Calculations on a (321)-oriented surface of cubic V₆CoNi (Pm3̄, no. 200) (spin-paired calculation) with DFT-r2SCAN yield a surface energy of 3.17 J/m².
Calculations on a (100)-oriented surface of monoclinic Hf₃ZrN (Pm, no. 6) with DFT-r2SCAN yield a surface energy of 1.94 J/m².
Calculations on a (001)-oriented surface of orthorhombic InAsS (Pnma, no. 62) with DFT (LDA) yield a surface energy of 0.18 J/m².
With r²SCAN+rVV10, we obtain for the (010) surface of Pm2Se5 (Cmcm) a surface energy of 0.18 J/m².
Calculations on a (111)-oriented surface of cubic HfTaTc₂ (Fm3̄m, no. 225) with DFT-r2SCAN yield a surface energy of 3.17 J/m².
Calculations on a (112̄0)-oriented surface of 4H-SiC with DFT-r2SCAN yield a surface energy of 3.04 J/m². In the lab, SiC (hexagonal, P63mc) shows a mean surface energy of 3 J/m².
Calculations on a (101)-oriented surface of monoclinic Mg₂HgSe₃ (Cc, no. 9) with DFT-r2SCAN yield a surface energy of 0.42 J/m².
With r²SCAN+U, we obtain for a (011̄2)-oriented surface of 9R-BaMnO₃ a surface energy of 1.08 J/m².
With r²SCAN+rVV10, we obtain for the (12-32) surface of In3AsSe3 (R3m) (remark: perhaps lowered by a distortion) a surface energy of 0.33 J/m².
Calculations on the (010) surface of ZrSnO4 (Cmmm) with DFT-r2SCAN yield a surface energy of 1.31 J/m².
With DFT-r2SCAN, we obtain for the (101) surface of Nb2AsO6F (Imma) a surface energy of 0.05 J/m².
With r²SCAN+rVV10, we obtain for a (001)-oriented surface of orthorhombic CaNdAlO₄ (Cmcm, no. 63) a surface energy of 1.67 J/m².